| Compound | Symmetry | Method | Result | observed |
|---|---|---|---|---|
| LaAuGaAl₂ | Imm2 | r2SCAN | maximum ρλ over the transport axes 23.6 ×10⁻¹⁶ Ω m² | - |
| C₁₄H₁₁FN₂OS | P-1 | r2SCAN+rVV10 | mean atoms-in-molecules (AIM) charge on C 0.20 e; mean atoms-in-molecules (AIM) charge on H 0.16 e; mean atoms-in-molecules (AIM) charge on O -1.21 e; mean atoms-in-molecules (AIM) charge on N -1.32 e; mean atoms-in-molecules (AIM) charge on S 0.02 e; mean atoms-in-molecules (AIM) charge on F -0.70 e | - |
| KScCrCl6 | C2/c | r2SCAN+U+rVV10 | VB effective density of states at 300 K 8.6e+20 cm⁻³; spacing between the uppermost valence band and the next one of like spin 0.00 eV; depth of the opposite-spin valence-band top below the VBM 2.48 eV | - |
| NiRh2Ir | Pmmm | r2SCAN | maximum ρλ over the transport axes 8.55 ×10⁻¹⁶ Ω m² | - |
| Cd(NH₃)₂I₂ | C2/m | r2SCAN+rVV10 | energy above the ground-state hull 0.0 meV per atom; E_coh per atom 3.06 eV per atom; density 3.83 g/cm3; formation enthalpy with spin-orbit coupling -0.525 eV per atom | Cd(NH3)2I2 (phase not stated): formation enthalpy = -104 kcal/mol (298 K) |
| C12H11CdN5O6 | P-1 | r2SCAN+rVV10 | theoretical smallest direct band-gap energy Eg,dir 3.15 eV | - |
| Ti₆O₂N | P-31m | r2SCAN | real part of the dielectric function at 633 nm 3.3; imaginary part of the dielectric function at 633 nm 22 | - |
| CaLaPdPt | Amm2 | r2SCAN | reflectance at 450 nm 46 %; reflectance at 550 nm 46 %; reflectance at 633 nm 45 %; reflectance at 650 nm 45 % | - |